The (11-20) surface of Sc2SnN (P63/mmc) (6.5 Å thick film) was studied in LDA, where its D(E) averaged from about 0.2 eV below to about 0.2 eV above EF equals 0.712 states/eV per atom.

Within PBEsol, a (110) film of PtNiAl2 (approximately 8 Å thick) (remark: doubtful) is found to have a D(E) averaged from about 0.2 eV below to about 0.2 eV above EF of 0.467 states/eV per atom.

The (11-20) surface of Ti4AlGeN2 (P-6m2) (7.4 Å thick film) was studied in HISS, where its D(E) averaged from about 0.2 eV below to about 0.2 eV above EF equals 0.349 states/eV per atom.

Within LDA, the (10-10) surface of SrIrZn2 (R-3m) (9.9 Å thick film) is found to have a D(E) averaged from about 0.2 eV below to about 0.2 eV above EF of 0.424 states/eV per atom.

The (101) surface of HfTi2Si2 (P4/mbm) (6.0 Å thick film) was studied in r2SCAN, where its D(E) averaged from about 0.2 eV below to about 0.2 eV above EF equals 0.785 states/eV per atom.

The (101) surface of Hf4NiSi (P4/mcc) (6.0 Å thick film) was studied in HSE06, where its D(E) averaged from about 0.2 eV below to about 0.2 eV above EF equals 0.650 states/eV per atom.

The (110) surface of MgNbZn2 (P4/mmm) (6.2 Å thick film) was studied in PBEsol (remark: doubtful), where its D(E) averaged from about 0.2 eV below to about 0.2 eV above EF equals 0.710 states/eV per atom.

The (001) surface of Ba2Mg2ScBi4 (C2/m) (21.6 Å thick film) was studied in r2SCAN+SOC, where its D(E) averaged from about 0.2 eV below to about 0.2 eV above EF equals 0.227 states/eV per atom.

The (110) surface of Pd2AgGa (P4/mmm) (8.2 Å thick film) was studied in HSE06 (remark: doubtful), where its D(E) averaged from about 0.2 eV below to about 0.2 eV above EF equals 0.218 states/eV per atom.

Within r2SCAN+rVV10, a sheet of Hf2ZrTiTe8 (C2/m) (2L) is found to have a D(E) averaged from about 0.2 eV below to about 0.2 eV above EF of 0.254 states/eV per atom.

Within PBEsol, the (110) surface of ZrTiSi4 (Pmma) (7.6 Å thick film) is found to have a D(E) averaged from about 0.2 eV below to about 0.2 eV above EF of 0.382 states/eV per atom.

Within SOGGA, Ti2Ta2Zn (Fmmm) is found to have a D(E) averaged from about 0.2 eV below to about 0.2 eV above EF of 1.289 states/eV per atom.

The (100) surface of LaPtAuAl2 (P4/nmm) (4.4 Å thick film) was studied in PBEsol, where its D(E) averaged from about 0.2 eV below to about 0.2 eV above EF equals 0.568 states/eV per atom.

The (10-10) surface of YbZnPb (P63mc) (8.1 Å film) was studied in PBEsol, where its D(E) averaged from about 0.2 eV below to about 0.2 eV above EF equals 2.189 states/eV per atom.

Within PBEsol, a (100) film of LaPdSb2 (thickness ≈ 9 Å, As substituted for the outermost Sb) is found to have a D(E) averaged from about 0.2 eV below to about 0.2 eV above EF of 0.591 states/eV per atom.

Within HISS, the (0001) surface of Ir2Rh (P-3m1) (13.2 Å thick film) is found to have a D(E) averaged from about 0.2 eV below to about 0.2 eV above EF of 0.682 states/eV per atom.

GaAl3PSb3 (R3m) was studied in r2SCAN, where its D(E) averaged from about 0.2 eV below to about 0.2 eV above EF equals 0.029 states/eV per atom.

The (101) surface of Au2Sn (I4/mmm) (17.0 Å film) was studied in HSEsol, where its D(E) averaged from about 0.2 eV below to about 0.2 eV above EF equals 0.289 states/eV per atom.

Within HSE06, the (10-10) surface of YNiSn (P-62m) (18.7 Å thick film) is found to have a D(E) averaged from about 0.2 eV below to about 0.2 eV above EF of 0.434 states/eV per atom.

The (110) surface of LaZn4 (Cmcm) (15.9 Å thick film) was studied in PBEsol, where its D(E) averaged from about 0.2 eV below to about 0.2 eV above EF equals 0.651 states/eV per atom.

Within r2SCAN+rVV10, Zr4SnPN2 (P-6m2) is found to have a D(E) averaged from about 0.2 eV below to about 0.2 eV above EF of 0.314 states/eV per atom.

Within r2SCAN+D3(BJ)+SOC, the (100) surface of BaPtGa3 (I4mm) (8.9 Å film) (remark: doubtful) is found to have a D(E) averaged from about 0.2 eV below to about 0.2 eV above EF of 0.503 states/eV per atom.

The (110) surface of Co3Pt4Cu (P4/mmm) (7.6 Å film) was studied in PBEsol, where its D(E) averaged from about 0.2 eV below to about 0.2 eV above EF equals 1.193 states/eV per atom, its spin polarization near EF equals -57.29 % and its largest single-site spin moment (m_max) equals 2.066 μ_B.

Within PBEsol, the (10-10) surface of Sc2RuAl3 (P63/mmc) (13.7 Å thick film) is found to have a D(E) averaged from about 0.2 eV below to about 0.2 eV above EF of 0.780 states/eV per atom.

Within r2SCAN, the (110) surface of CoPt2Pd2 (I4/mmm) (3.8 Å thick film) is found to have a D(E) averaged from about 0.2 eV below to about 0.2 eV above EF of 1.085 states/eV per atom, a spin polarization near EF of -47.62 % and a largest single-site spin moment (m_max) of 2.366 μ_B.

The (110) surface of TiAu2Cu (P4/mmm) (8.4 Å film) was studied in r2SCAN, where its D(E) averaged from about 0.2 eV below to about 0.2 eV above EF equals 0.557 states/eV per atom, its spin polarization near EF equals 19.88 % and its largest single-site spin moment (m_max) equals 1.069 μ_B.

The (010) surface of LaY2RhPd2Sn3 (Amm2) (6.5 Å thick film) was studied in HSE06, where its D(E) averaged from about 0.2 eV below to about 0.2 eV above EF equals 0.321 states/eV per atom.

The (010) surface of Ba2Pt2In (C2/c) (12.4 Å thick film) was studied in r2SCAN+SOC, where its D(E) averaged from about 0.2 eV below to about 0.2 eV above EF equals 0.508 states/eV per atom.

Rh8Ni (I4/mmm) was studied in vdW-DF3-opt2, where its D(E) averaged from about 0.2 eV below to about 0.2 eV above EF equals 1.574 states/eV per atom.

Within SCAN+rVV10, La3Bi2S (P-3m1) is found to have a D(E) averaged from about 0.2 eV below to about 0.2 eV above EF of 0.378 states/eV per atom.

Within PBEsol, the (100) surface of AgCu9 (C2/m) (4.0 Å thick film) (remark: doubtful) is found to have a D(E) averaged from about 0.2 eV below to about 0.2 eV above EF of 0.386 states/eV per atom.

Within OFR2, Pd6Sn2Si (P-62m) is found to have a D(E) averaged from about 0.2 eV below to about 0.2 eV above EF of 0.242 states/eV per atom.